Calculated properties

BaCu₉Ge₄ (I4/mcm) / DFT-r2SCAN / permittivity at 633 nm (ε1): -6.5 / permittivity at 633 nm (ε2): 30